Computed values

Within PBEsol ΔSCF on r2SCAN geometries, F on O's site next to Ge on Si's site in alpha-quartz SiO2 (P3221) (charge -1, atom: Si with 3 O at 1.65 to 1.70 Å, 1 F at 1.69 Å and 1 Ge at 2.50 Å, 1.3 Å from the defect) (remark: such values missed their lab check; the frozen core may make Si's shifts 10 to 20% too large) is found to have a Si 2p binding energy shift with respect to the pristine bulk of -1.28 eV.
the gas-phase dissociative ionization e⁻ + InMe2Et → InMeEt + CH3⁺ + 2 e⁻ was studied in r2SCAN-D4//ωB97X-D3(BJ) (remark: not checked against measurements), where its 0 K thermochemical threshold energy equals 12.54 eV.